Calculations on TiSnPtS₆ (R3) (+1.2% biaxial strain in the (0001) plane) with r2SCAN+D3(BJ) (remark: doubtful: the cells may differ in a second way, such as a distortion that only some of them made, so their differences needn't come from the stated change) yield a longest S bond length in the first coordination shell of 2.586 Å.